Calculated properties

Calculations on the reaction Ru(tmm)(CO)3 → Ru(tmm)(CO)2* + CO (Ru(tmm)(CO)3 = tricarbonyl(trimethylenemethane)ruthenium) at a full inhibitor layer of 3-hexyne (bound by hexyne + H* → C6H11*; 2.5 per nm²) on amorphous HfO2 with 6.7 OH per nm² (1.19 nm² cell) with r2SCAN+rVV10 (remark: not checked against measurements; one patch of a glass that a learned potential made; the separated products may be too high) yield a reaction energy (from the separated reactants to the separated products) of 2.16 eV.

Calculations on the reaction [CHO2]* + Mo(CO)6 → [CHO2]Mo(CO)5* + CO at a full inhibitor layer of HCOOH (bound by HCOOH + OH* → CHO2* + H2O; 4.1 per nm²), less one molecule per cell, on amorphous SiO₂ with 4.1 OH/nm² (1.45 nm² cell) with optB88-vdW//r2SCAN+rVV10 (remark: not checked against measurements; one patch of a glass that a learned potential made; the slab has a lower form) yield a reaction energy (from the separated reactants to the adsorbed products) of -0.13 eV and a reaction energy (from the separated reactants to the separated products) of 0.08 eV.

Calculations on *CH₃CCHCCH → *CH₂CCHCCH + *H on the Al/Co-terminated CoAl(110) facet with RPBE//rev-vdW-DF2 (remark: not checked against measurements) yield a reaction energy (each species adsorbed separately) of -0.15 eV.

With rev-vdW-DF2//r2SCAN+rVV10, we obtain for the reaction [S]* + Hf(OiPr)4 → OiPr* + [S]Hf(OiPr)3 (Hf(OiPr)4 = tetraisopropoxohafnium) at a full inhibitor layer of butanethiol (bound by BuSH → C4H9* + S* + ½ H2; 2.7 per nm²), less one molecule per cell, on clean tungsten (110) surface (1.48 nm² cell) (remark: not checked against measurements) a reaction energy (from the separated reactants to the separated products) of 3.70 eV.